Computed values

formula & case & theory & remark & result \\
\hline
Si$_{0.5}$Ge$_{0.5}$(100)-(2×1), with one F on each dimer atom & etch step H(g) → H (on its neighbour Si), with the surface's Ge-Si parted (the first reaction of H• near the Ge-Si back bond of (*Si)2(*SiF)GeF), at a site where one Si atom starts bonded to Si at 2.35, Ge at 2.39, Ge at 2.40, Ge at 2.40 Å, 1.22 nm² cell & r2SCAN+rVV10 & one random arrangement of the alloy & ΔZPE of reaction (separated reactants → product) 0.18 eV \\
substitutional F at the O site in low-density amorphous InGaZnO$_4$ (ρ = 5.53 g/cm³) & O site originally coordinated by Ga (1.81 Å), Zn (1.92 Å) and In (2.13 Å) & hybrid DFT (HSE06) & a learned potential made the glass; not checked against measurements; one site in one model & ΔE$_{rxn}$ of O vacancy filling (½F$_2$ reference, charge 0 → +1, E$_F$ = E$_C$, negative when favored) -3.77 eV; ΔE$_{rxn}$ of O vacancy filling (½F$_2$ reference, charge +2 → +1, E$_F$ = E$_C$, negative when favored) -4.97 eV \\